Calculated properties

1. tetragonal ordered LiAl$_{0.5}$Ga$_{0.5}$Te$_2$ (space group I$\bar{4}$): GGA-PBEsol electron effective mass 0.49 m0
2. (110) cubic TiWMoAl surface (space group F$\bar{4}$3m), 4.4 Å thick film: r2SCAN+SOC electronic density of states near the Fermi level (within about 0.2 eV) 0.976 states/eV per atom
3. tetragonal ZrAu$_2$ (space group I4/mmm): GGA-PBEsol E$_f$ -0.64 eV/atom
4. (100) tetragonal Y$_2$Sb surface (space group P4/nmm), 8.8 Å thick film: HSE calculated energy band gap 0.00 eV